Simulation summary

formula; symmetry; system; method; remark; result
Cu2ZnGeTe4; I-4, no. 82; Cu-site Sc (Sc_Cu) (site 2 of 2), sublattice concentration 1/8; PBEsol; -; theoretical gap between filled and empty levels 0.000 eV
Mg2AgInS4; Cm, no. 8; neutral Mg vacancy (V_Mg) (site 2 of 2), cell size N_atoms = 32; DD-r²SCANH; -; theoretical gap between filled and empty levels 0.000 eV
Rb2VF4; I4/mmm, no. 139; neutral F vacancy (Vac_F) (next to 2 V), cell size N_atoms = 28; PBEsol; -; theoretical gap between filled and empty levels 0.000 eV
Ta3Nb2V2N7; P3m1, no. 156; Nb-site Sn (Sn_Nb) (site 1 of 2), 25% Sn substitution; PBEsol; -; theoretical gap between filled and empty levels 0.000 eV
In3P2Sb; Cm, no. 8; In-site Ga (Ga_In) (site 1 of 6), sublattice concentration 1/18; MS0; -; theoretical gap between filled and empty levels 0.000 eV
Pb4SeTe3; Pmmm; Sn substituting for Pb (site 3 of 3), 1 in 16; PBEsol; -; theoretical gap between filled and empty levels 0.000 eV
Ga7As5Sb2; Cm, no. 8; Sb-site Te (Te_Sb) (site 1 of 2), sublattice concentration 1/6; r²SCAN; -; theoretical gap between filled and empty levels 0.000 eV
WMo3S2Te6; Imm2; neutral W interstitial, 24-atom cell; HSE06; -; theoretical gap between filled and empty levels 0.000 eV
In6PAsSb4; P1, no. 1; Sb-site Te (Te_Sb) (site 3 of 4), sublattice concentration 1/8; HSE06; -; theoretical gap between filled and empty levels 0.000 eV
Mg2NiBr6; C2/m; -; PBE0; -; "theoretical gap between filled and empty levels 4.357 eV; largest spin moment on one atom 1.657 μB"
H2Ti6O13; C2/m, no. 12; neutral Ti vacancy (V_Ti) (site 3 of 3), cell size N_atoms = 42; MS1; -; theoretical gap between filled and empty levels 1.121 eV
SbAlTe3; P-1, no. 2; Sb-site Bi (Bi_Sb), sublattice concentration 1/6; PBEsol+D3(BJ); -; theoretical gap between filled and empty levels 0.000 eV
CsH6AsC2Se2; C2/c, no. 15; neutral Cs vacancy (V_Cs), cell size N_atoms = 48; HSE06; doubtful: the run may have ended in a false, metastable or unconverged electronic or spin state; "theoretical gap between filled and empty levels 0.000 eV; largest spin moment on one atom 0.128 μB"
CdZn5O6; C222, no. 21; neutral Zn vacancy (V_Zn) (site 2 of 3), cell size N_atoms = 24; r²SCAN0; -; "theoretical gap between filled and empty levels 1.840 eV; net spin moment of the cell 2 μB; largest spin moment on one atom 0.520 μB"
CsLi2BiBr6; R-3, no. 148; Li-site Pd (Pd_Li), sublattice concentration 1/6; DD-r²SCANH; -; "theoretical gap between filled and empty levels 4.361 eV; net spin moment of the cell 1 μB; largest spin moment on one atom 0.772 μB"
Ta2VO6; P42/mnm; Co substituting for V, 1 in 4; PBEsol; "not the ground state; doubtful: the moment doesn't fit the electron count, so bands are partly filled on this k-mesh"; theoretical gap between filled and empty levels 0.000 eV
SiSSe; C2/m, no. 12; S-site As (As_S), 25% As substitution; rVV10; -; theoretical gap between filled and empty levels 0.266 eV
ordered Ta0.875Nb0.125N; C2, no. 5; N-site O (O_N) (site 4 of 4), sublattice concentration 1/24; r²SCAN+D3(BJ); -; theoretical gap between filled and empty levels 0.000 eV
HfTe5 (hafnium pentatelluride); Cmcm, no. 63; Hf-site Mo (Mo_Hf), sublattice concentration 1/6; LDA; -; theoretical gap between filled and empty levels 0.000 eV
SrBi2S4; R-3m, no. 166; Bi-site Sn (Sn_Bi), sublattice concentration 1/8; HSE06+D3(BJ); -; "theoretical gap between filled and empty levels 0.551 eV; net spin moment of the cell 1 μB; largest spin moment on one atom 0.235 μB"
AgAlS2 (silver thioaluminate); P3m1, no. 156; Al-site Ge (Ge_Al), 11.1% Ge substitution; HSE06; -; theoretical gap between filled and empty levels 0.000 eV
Sr3Al2P4; C2/c, no. 15; Al-site Ti (Ti_Al), 12.5% Ti substitution; DD-r²SCANH; -; "theoretical gap between filled and empty levels 1.480 eV; net spin moment of the cell 1 μB; largest spin moment on one atom 0.745 μB"
BaCaZnBi2; Cmc21; Ge substituting for Bi (8-fold site), 1 in 12; LDA; -; theoretical gap between filled and empty levels 0.000 eV
ordered ZnSe0.5Te0.5; P3m1, no. 156; Te-site Sb (Sb_Te) (site 3 of 4), sublattice concentration 1/12; PBEsol; doubtful: the moment doesn't fit the electron count, so bands are partly filled on this k-mesh; theoretical gap between filled and empty levels 0.000 eV
W2SSeTe2; P3m1, no. 156; Te-site Sb (Sb_Te) (site 1 of 2), 25% Sb substitution; ωB97X; -; theoretical gap between filled and empty levels 0.000 eV
21R-carborundum; -; Si-site Bi (Bi_Si) (site 2 of 7), 14.3% Bi substitution; DD-RSH-CAM; -; "theoretical gap between filled and empty levels 0.583 eV; net spin moment of the cell 1 μB; largest spin moment on one atom 0.487 μB"
cristobalite-type germanium(IV) oxide; P4_12_12, no. 92; Ge-site Cu (Cu_Ge), sublattice concentration 1/8; CAM-B3LYP; -; "theoretical gap between filled and empty levels 5.355 eV; net spin moment of the cell 3 μB; largest spin moment on one atom 1.143 μB"
In2GaAlAs4; P3m1, no. 156; In-site Cd (Cd_In) (site 1 of 2), sublattice concentration 1/8; PBEsol+D3(BJ); -; theoretical gap between filled and empty levels 0.000 eV
In4P2AsSb; Pmm2; O substituting for P (site 3 of 3), 1 in 8; PBEsol; doubtful: the moment doesn't fit the electron count, so bands are partly filled on this k-mesh; theoretical gap between filled and empty levels 0.000 eV
MgVO3; Cmcm, no. 63; -; HSE12; -; "theoretical gap between filled and empty levels 4.910 eV; largest spin moment on one atom 1.031 μB"
ordered Sn0.0625Ge0.75Si0.1875; P3m1, no. 156; -; HSE06; -; theoretical gap between filled and empty levels 0.124 eV
Sb2Se2Te; R-3m, no. 166; Sb-site Ni (Ni_Sb), sublattice concentration 1/26; PBEsol; doubtful: the moment doesn't fit the electron count, so bands are partly filled on this k-mesh; theoretical gap between filled and empty levels 0.000 eV